Computed values

formula, space group, functional, result
TaPdZn2, P4/mmm, r²SCAN, worst-axis ρ0λ 12.7 ×10⁻¹⁶ Ω m²
SrMgNiZn2, Imm2, r²SCAN, worst-axis ρ0λ 16.6 ×10⁻¹⁶ Ω m²
hafnium indium gallium carbide (Hf4InGaC2), P-6m2, r²SCAN, worst-axis ρ0λ 88.7 ×10⁻¹⁶ Ω m²
lanthanum rhodium phosphide (LaRh2P), Cmcm, r²SCAN, worst-axis ρ0λ 26.1 ×10⁻¹⁶ Ω m²
La2Cu3 intermetallic, Cmce, r²SCAN, worst-axis ρ0λ 22.4 ×10⁻¹⁶ Ω m²
chromium cobalt phosphide (CrCoP2), Pmn2_1, r²SCAN, worst-axis ρ0λ 32.5 ×10⁻¹⁶ Ω m²; current spin polarization 23 %
ZrPd2Au intermetallic, Pmmn, r²SCAN, worst-axis ρ0λ 22.1 ×10⁻¹⁶ Ω m²
La3YMg4 intermetallic, P4/mmm, r²SCAN, worst-axis ρ0λ 54.1 ×10⁻¹⁶ Ω m²; current spin polarization -4 %
BaSr2Ca2 intermetallic, P4/mbm, r²SCAN, worst-axis ρ0λ 74.1 ×10⁻¹⁶ Ω m²; current spin polarization -2 %
Ca6CuSb2, P-62m, r2SCAN+rVV10, worst-axis ρ0λ 811 ×10⁻¹⁶ Ω m²
LiCu6Al intermetallic, P-6m2, r²SCAN, worst-axis ρ0λ 12.3 ×10⁻¹⁶ Ω m²
CrMnNi2, I4/mmm, r²SCAN, worst-axis ρ0λ 42.8 ×10⁻¹⁶ Ω m²
Mg2RhZn intermetallic, Pm, r²SCAN, worst-axis ρ0λ 26.6 ×10⁻¹⁶ Ω m²
CuGe2SiP4, I-42m, r²SCAN, worst-axis ρ0λ 26.2 ×10⁻¹⁶ Ω m²
Y3ScIn4 intermetallic, P4/mmm, r²SCAN, worst-axis ρ0λ 35.2 ×10⁻¹⁶ Ω m²
Ta3NbRu intermetallic, C2/m, r²SCAN, worst-axis ρ0λ 18.7 ×10⁻¹⁶ Ω m²
barium calcium rhodium nitride (BaCaRh2N2), P-4m2, r²SCAN, worst-axis ρ0λ 88.7 ×10⁻¹⁶ Ω m²
ScZr3Ni8 intermetallic, R3m, r²SCAN, worst-axis ρ0λ 17.5 ×10⁻¹⁶ Ω m²
AgAu3Zn6, P21/m, r²SCAN, worst-axis ρ0λ 12.5 ×10⁻¹⁶ Ω m²
RhIrAl2, P4/mmm, r²SCAN, worst-axis ρ0λ 20.3 ×10⁻¹⁶ Ω m²
Ca2IrGa7 intermetallic, P-4m2, r²SCAN, worst-axis ρ0λ 45.2 ×10⁻¹⁶ Ω m²
YRh2Ga5 intermetallic, Immm, r²SCAN, worst-axis ρ0λ 19.4 ×10⁻¹⁶ Ω m²
lanthanum rhodium zinc germanide (La2Rh3ZnGe4), P-4m2, r²SCAN, worst-axis ρ0λ 35.2 ×10⁻¹⁶ Ω m²
Pd4PtAg, Fddd, r²SCAN, worst-axis ρ0λ 15.4 ×10⁻¹⁶ Ω m²; current spin polarization 17 %